CaZrO2 (calcium zirconium oxide) (P6_3/mmc) by r2SCAN, quasi-harmonic to first order → r²SCAN orientation-averaged coefficient of linear thermal expansion at 300 K 8.6 ppm/°C, r2SCAN average linear TEC in the range 300–1000 K 9.9 ppm/°C, Grüneisen γ (300 K, r²SCAN) 1.61, thermal pressure coefficient αK_T at 300 K calculated with r²SCAN 4.29 MPa/K
MgCdSi2As4 (I-4) by r2SCAN, quasi-harmonic to first order → r²SCAN orientation-averaged coefficient of linear thermal expansion at 300 K 5.5 ppm/°C, r2SCAN average linear TEC in the range 300–1000 K 6.2 ppm/°C, Grüneisen γ (300 K, r²SCAN) 0.69, thermal pressure coefficient αK_T at 300 K calculated with r²SCAN 1.08 MPa/K, linear thermal expansion coefficient along the a axis at 300 K (r2SCAN) 8.8 ppm/°C, r2SCAN lattice thermal expansion coefficient (1/b)(db/dT) at 300 K 8.8 ppm/°C
C40 NbSi2 (P6222) by r2SCAN, quasi-harmonic to first order → r²SCAN orientation-averaged coefficient of linear thermal expansion at 300 K 7.2 ppm/°C, r2SCAN average linear TEC in the range 300–1000 K 8.0 ppm/°C, Grüneisen γ (300 K, r²SCAN) 1.56, thermal pressure coefficient αK_T at 300 K calculated with r²SCAN 3.87 MPa/K [observed: linear thermal expansion coefficient 11.7 10⁻⁶/K (273 to 1473 K)]
intermetallic Eu2Cu9In8 (R-3m) by r2SCAN, quasi-harmonic to first order → r²SCAN orientation-averaged coefficient of linear thermal expansion at 300 K 20.2 ppm/°C, Grüneisen γ (300 K, r²SCAN) 2.25, thermal pressure coefficient αK_T at 300 K calculated with r²SCAN 5.06 MPa/K
AlB2-type ScB2 (P6/mmm) by r2SCAN, quasi-harmonic to first order → r²SCAN orientation-averaged coefficient of linear thermal expansion at 300 K 6.0 ppm/°C, r2SCAN average linear TEC in the range 300–1000 K 8.1 ppm/°C, Grüneisen γ (300 K, r²SCAN) 1.27, thermal pressure coefficient αK_T at 300 K calculated with r²SCAN 3.41 MPa/K [observed: linear thermal expansion coefficient 7.1 10⁻⁶/K (293 to 873 K, average over directions)]
intermetallic MgNi (Pm-3m) by r2SCAN, quasi-harmonic to first order → r²SCAN orientation-averaged coefficient of linear thermal expansion at 300 K 15.1 ppm/°C, r2SCAN average linear TEC in the range 300–1000 K 16.0 ppm/°C, Grüneisen γ (300 K, r²SCAN) 1.53, thermal pressure coefficient αK_T at 300 K calculated with r²SCAN 4.22 MPa/K
Hf2Mn3Co (P4332) by r2SCAN, quasi-harmonic to first order → r²SCAN orientation-averaged coefficient of linear thermal expansion at 300 K 9.5 ppm/°C, r2SCAN average linear TEC in the range 300–1000 K 9.8 ppm/°C, Grüneisen γ (300 K, r²SCAN) 1.27, thermal pressure coefficient αK_T at 300 K calculated with r²SCAN 3.23 MPa/K
intermetallic Lu3Au3Bi4 (I-43d) by r2SCAN, quasi-harmonic to first order → r²SCAN orientation-averaged coefficient of linear thermal expansion at 300 K 15.3 ppm/°C, r2SCAN average linear TEC in the range 300–1000 K 15.5 ppm/°C, Grüneisen γ (300 K, r²SCAN) 2.23, thermal pressure coefficient αK_T at 300 K calculated with r²SCAN 3.62 MPa/K
K4ZnSeS2 (P-1) by r2SCAN, quasi-harmonic to first order → r²SCAN orientation-averaged coefficient of linear thermal expansion at 300 K 25.8 ppm/°C, Grüneisen γ (300 K, r²SCAN) 1.10, thermal pressure coefficient αK_T at 300 K calculated with r²SCAN 1.50 MPa/K
RuPdAs6 (ruthenium palladium arsenide) (Pn-3) by r2SCAN, quasi-harmonic to first order → r²SCAN orientation-averaged coefficient of linear thermal expansion at 300 K 7.5 ppm/°C, r2SCAN average linear TEC in the range 300–1000 K 8.0 ppm/°C, Grüneisen γ (300 K, r²SCAN) 1.35, thermal pressure coefficient αK_T at 300 K calculated with r²SCAN 2.65 MPa/K
SrCa3Al6O12 (strontium calcium aluminum oxide) (R3m) by r2SCAN, quasi-harmonic to first order → r²SCAN orientation-averaged coefficient of linear thermal expansion at 300 K 4.2 ppm/°C, r2SCAN average linear TEC in the range 300–1000 K 5.8 ppm/°C, Grüneisen γ (300 K, r²SCAN) 0.36, thermal pressure coefficient αK_T at 300 K calculated with r²SCAN 0.62 MPa/K
YRu3B2 (yttrium ruthenium boride) (P6/mmm) by r2SCAN, quasi-harmonic to first order → r²SCAN orientation-averaged coefficient of linear thermal expansion at 300 K 8.6 ppm/°C, r2SCAN average linear TEC in the range 300–1000 K 9.7 ppm/°C, Grüneisen γ (300 K, r²SCAN) 2.18, thermal pressure coefficient αK_T at 300 K calculated with r²SCAN 5.96 MPa/K
intermetallic Mn5Ga2Al (I4/mmm) by r2SCAN, quasi-harmonic to first order → r²SCAN orientation-averaged coefficient of linear thermal expansion at 300 K 21.5 ppm/°C, Grüneisen γ (300 K, r²SCAN) 1.46, thermal pressure coefficient αK_T at 300 K calculated with r²SCAN 4.06 MPa/K
CaZr4As5 (calcium zirconium arsenide) (R-3m) by r2SCAN, quasi-harmonic to first order → r²SCAN orientation-averaged coefficient of linear thermal expansion at 300 K 10.2 ppm/°C, r2SCAN average linear TEC in the range 300–1000 K 10.7 ppm/°C, Grüneisen γ (300 K, r²SCAN) 1.68, thermal pressure coefficient αK_T at 300 K calculated with r²SCAN 3.10 MPa/K
UB2 (uranium boride) (P6/mmm) by r2SCAN, quasi-harmonic to first order → r²SCAN orientation-averaged coefficient of linear thermal expansion at 300 K 5.2 ppm/°C, r2SCAN average linear TEC in the range 300–1000 K 6.7 ppm/°C, Grüneisen γ (300 K, r²SCAN) 1.13, thermal pressure coefficient αK_T at 300 K calculated with r²SCAN 2.94 MPa/K
Be3PoTe2 (P3m1) by r2SCAN+rVV10, quasi-harmonic to first order → r²SCAN orientation-averaged coefficient of linear thermal expansion at 300 K 8.1 ppm/°C, r2SCAN average linear TEC in the range 300–1000 K 9.7 ppm/°C, Grüneisen γ (300 K, r²SCAN) 0.93, thermal pressure coefficient αK_T at 300 K calculated with r²SCAN 1.37 MPa/K
β-Ge3N4 (P63/m) by r2SCAN, quasi-harmonic to first order → r²SCAN orientation-averaged coefficient of linear thermal expansion at 300 K 1.6 ppm/°C, r2SCAN average linear TEC in the range 300–1000 K 3.0 ppm/°C, Grüneisen γ (300 K, r²SCAN) 0.43, thermal pressure coefficient αK_T at 300 K calculated with r²SCAN 0.94 MPa/K
La2Be2SiO7 (P-42_1m) by r2SCAN, quasi-harmonic to first order → r²SCAN orientation-averaged coefficient of linear thermal expansion at 300 K 6.9 ppm/°C, r2SCAN average linear TEC in the range 300–1000 K 8.5 ppm/°C, Grüneisen γ (300 K, r²SCAN) 1.33, thermal pressure coefficient αK_T at 300 K calculated with r²SCAN 3.17 MPa/K, linear thermal expansion coefficient along the a axis at 300 K (r2SCAN) 7.4 ppm/°C, r2SCAN lattice thermal expansion coefficient (1/b)(db/dT) at 300 K 7.4 ppm/°C
La2NiN2 (lanthanum nickel nitride) (I4/mmm) by r2SCAN, quasi-harmonic to first order → r²SCAN orientation-averaged coefficient of linear thermal expansion at 300 K 8.3 ppm/°C, r2SCAN average linear TEC in the range 300–1000 K 9.1 ppm/°C, Grüneisen γ (300 K, r²SCAN) 1.35, thermal pressure coefficient αK_T at 300 K calculated with r²SCAN 2.88 MPa/K
MnGeO4 (P2/c) by r2SCAN, quasi-harmonic to first order → r²SCAN orientation-averaged coefficient of linear thermal expansion at 300 K 5.5 ppm/°C, r2SCAN average linear TEC in the range 300–1000 K 7.3 ppm/°C, Grüneisen γ (300 K, r²SCAN) 1.29, thermal pressure coefficient αK_T at 300 K calculated with r²SCAN 3.98 MPa/K
AlSbO4 (Cmmm) by r2SCAN, quasi-harmonic to first order → r²SCAN orientation-averaged coefficient of linear thermal expansion at 300 K 4.5 ppm/°C, r2SCAN average linear TEC in the range 300–1000 K 6.2 ppm/°C, Grüneisen γ (300 K, r²SCAN) 1.05, thermal pressure coefficient αK_T at 300 K calculated with r²SCAN 2.88 MPa/K
MgBeO2 (I-42d) by r2SCAN, quasi-harmonic to first order → r²SCAN orientation-averaged coefficient of linear thermal expansion at 300 K 4.8 ppm/°C, r2SCAN average linear TEC in the range 300–1000 K 7.6 ppm/°C, Grüneisen γ (300 K, r²SCAN) 0.78, thermal pressure coefficient αK_T at 300 K calculated with r²SCAN 2.26 MPa/K
intermetallic Hf2Ir5Be2Al (P4/mbm) by r2SCAN, quasi-harmonic to first order → r²SCAN orientation-averaged coefficient of linear thermal expansion at 300 K 7.1 ppm/°C, r2SCAN average linear TEC in the range 300–1000 K 7.8 ppm/°C, Grüneisen γ (300 K, r²SCAN) 1.97, thermal pressure coefficient αK_T at 300 K calculated with r²SCAN 5.12 MPa/K
Ca3MgPd2Ag (Cmcm) by r2SCAN, quasi-harmonic to first order → r²SCAN orientation-averaged coefficient of linear thermal expansion at 300 K 15.9 ppm/°C, r2SCAN average linear TEC in the range 300–1000 K 16.5 ppm/°C, Grüneisen γ (300 K, r²SCAN) 1.42, thermal pressure coefficient αK_T at 300 K calculated with r²SCAN 2.38 MPa/K